Computed values

formula & space group & case & functional & remark & result \\
\hline
CsScGeBr6 & P312 & - & DFT-PBEsol & - & arithmetic mean of the Voigt and Reuss shear moduli 4.68 GPa; Hill Young's modulus EH 12.60 GPa; C11 24.41 GPa; C12 13.72 GPa; C13 9.65 GPa \\
In4AsP3 & Pm-3m & -1% uniaxial strain parallel to [110] & DFT (r2SCAN) & without LO-TO splitting & highest Γ-point phonon frequency 250 cm-1 \\
Mg6AgSn & P4/mmm & - & TPSS & - & volume 21.3 Å3/atom \\
In4Bi3SbS4 & P1 & - & DFT (LDA) & doubtful: it includes the strain energy of another functional's geometry & formation energy referenced to the C2/m phases of InSbS and InBiS -0.026 meV atom⁻¹ \\
Ag5Sn & C2 & under biaxial strain of -3% in the (100) plane & PET-MAD-S 1.6 (machine-learned potential) & without LO-TO splitting & highest Γ-point phonon frequency 173 cm-1 \\
IrCo4 & R-3m & - & r2SCAN+rVV10 & - & N(E) within ~0.2 eV of EF 0.858 states/eV per atom; spin polarization ratio near the Fermi energy -66.55 %; largest on-site spin moment 2.044 μ_B \\
Cu2CrBr6 & R-3 & - & r2SCAN+rVV10 & - & total magnetic moment per atom 0.44 Bohr magnetons per atom \\
MgYZnGa & F-43m & on the lattice of MgYAuGa & DFT-PBEsol & without LO-TO splitting & highest Γ-point phonon frequency 209 cm-1 \\
LaSc2NO2 & P-3m1 & - & hybrid DFT (HSE06) & doubtful: it includes the strain energy of another functional's geometry & ΔHf -2.71 eV/atom \\
VCr3 & Fm-3m & - & LAK & - & N(E) within ~0.2 eV of EF 0.522 states/eV per atom; average Fermi velocity 5.257 10⁵ m/s \\
BaGd2O3 & C2/m & - & SevenNet-0 (machine-learned potential) & - & ΔHf -2.74 eV/atom \\
Cs2PdSe2 & Immm & - & DFT-PBEsol & doubtful & total (electronic + ionic) dielectric constant 10.3 \\